crystal, space group, case, theory, remark, result
CaMgAgGa, F-43m, "(110) surface, 12.2 Å film", r2SCAN meta-GGA, -, workfunction 3.39 eV
CoGa7N8, Fmmm, small pair separation, r2SCAN+rVV10, -, pairwise interaction energy ΔE_int (positive = repulsive) -0.027 eV
(110)-oriented half-Heusler IrZrAs surface, F-43m, slab thickness = 8.6 Å, r2SCAN meta-GGA, -, theoretical energy band gap 0.00 eV
tetragonal InTe, -, "Sn_In (4-fold site), 1 out of 16", GGA-PBEsol, "doubtful: the moment doesn't fit the electron count, so bands are partly filled on this k-mesh", total spin magnetic moment of the cell 0.749 Bohr magnetons; largest local spin magnetic moment μ_spin 0.082 Bohr magnetons
Be4NaAs3, P4/mmm, "Hg_Na, 1 out of 8", r2SCAN meta-GGA, -, substitutional energy 2.16 eV
ZrAuInTe3, P21/m, -, r2SCAN meta-GGA, -, theoretical energy band gap 0.00 eV
ZnCd4Se2S2Te, C2, -, GGA-PBEsol, doubtful, directional harmonic mean hole mass ⟨1/m_h*⟩⁻¹ 0.182 mₑ
Tl3AsSe2S, Cm, -, DFT-LDA, doubtful: the gap is so narrow that the bands may be inverted, directional harmonic mean hole mass ⟨1/m_h*⟩⁻¹ 0.248 mₑ